[HSE06 ΔSCF on r²SCAN+rVV10 geometries] pristine (10-10)-oriented slab of wurtzite-phase ZnO, surface Zn atom (bonded to 3 O, and to Cl of the adsorbate; level with the adsorbate-free surface's top heavy atom; Zn-O 1.94 to 2.08 Å, Zn-adsorbate Cl 2.29 Å) beside reacted HCl (split into Cl (on Zn) and H (on O)), adsorbed at a surface density of 0.75 × 10¹⁴ per cm² (remark: its lab check passed, but had no case like this; other products may be lower): Zn 2p3/2 BE shift from the substrate signal = 0.91 eV